Simulation summary

| compound | space group | system | theory | remark | result |
|---|---|---|---|---|---|
| Pd2Si | P31m | - | PBE | - | near-Fermi-level density of states (DOS, window half-width ≈ 0.4 eV) 0.199 states/eV per atom |
| manganese phosphorus trisulfide (MnPS3) | - | two-dimensional crystal | PBEsol | not the ground state | electron work function 5.04 eV |